First-principles data

Q: What does r2SCAN give for RbK(OH)Cl (P2$_{1}$/m)?
A: The field gradient Vzz (H) is 4.62 ×10²¹ V/m², the field gradient's asymmetry (H) is 0.01, the quadrupole coupling size (H) is 0.320 MHz, the highest NQR line (H) is 0.240 MHz, the field gradient Vzz (Cl) is -0.52 ×10²¹ V/m² and the field gradient's asymmetry (Cl) is 0.48.

Q: What does r2SCAN give for ScMn$_{10}$Si$_{2}$ (Cmcm)?
A: The mean Bader charge (Sc) is 1.56 e, the mean Bader charge (Mn) is 0.03 e and the mean Bader charge (Si) is -0.94 e.

Q: What does r2SCAN+rVV10 give for Cs$_{5}$AtBr$_{4}$ (Immm)?
A: The hole mass (along b) is 0.49 m_e and the hole mass (along a) is 11 m_e.

Q: What does r2SCAN give for ordered Rb$_{1.5}$Li$_{0.5}$CeO$_{3}$ (C2/m)?
A: The formation energy is -2.59 eV/atom.